Computed values

Q: What does WC give for AuRhO2 (space group P63/mmc)?
A: The m_e* is 0.54 m_0.

Q: What does r2SCAN meta-GGA give for tetragonal Ba₂SrFeO₆ (space group I4/m, #87)?
A: The formation energy per atom is -2.3 eV per atom.

Q: What does HSE06+D3(BJ) give for MoNbS4 (space group Pmmn)?
A: The formation energy per atom is -1.2 eV per atom.

Task: estimate the r2SCAN meta-GGA result for trigonal MgZn₅Se₂Te₄ (space group P3m1, #156) (uniaxial strain ε = +2.25% along [11̄00]).
Answer: E(ε) − E(0) 2.559 meV per atom and uniaxial tensile stress (negative in compression) 1.363 GPa